First-principles data

## RuWN2 (P63/mmc)
r2SCAN+rVV10 results
atomic volume: 10.0 Å^3/atom

## Th2LuSi6C2N9 (P4bm)
hybrid DFT (HSE06) results
calculated E_gap: 3.21 eV

## Al8Cu11Ni (R-3m)
DFT (r2SCAN) results
magnetic moment per atom: 0.00 μ_B/atom

## Ga2SbAs (Pmn21), (120) face
r2SCAN+rVV10 results
specific surface energy: 0.64 J m-2

## Ga2GeO5 (Pnnm)
hybrid DFT (HSE06) results
aa component of the lattice thermal conductivity tensor at 300 K (phonon Boltzmann equation, DFT-HSE06): 3.07 W/m-K
HSE06-BTE κ_l ∥ b at 300 K: 4.19 W/m-K
phonon thermal conductivity along c at 300 K from Boltzmann transport calculations with the HSE06 hybrid functional: 5.29 W/m-K
phonon mean free path at 50% cumulative lattice thermal conductivity at 300 K (BTE, HSE06): 35.8 nm
κ_L,avg (300 K, isotopically pure, BTE, HSE06): 4.22 W/m-K
4ph share of the total scattering rate of heat-carrying phonons at 300 K (HSE06 phonon BTE): 13.1 %

## MoW6 (R-3m)
r2SCAN+D4 results
formation energy per atom: 0.00 eV atom⁻¹

## NbTi2CoS6 (R-3)
r2SCAN, from the optical spectrum results
Drude plasma frequency: 2.32 eV

## GeSiB2As4O13 (P1)
hybrid DFT (HSE06) results
static dielectric constant κ: 4.3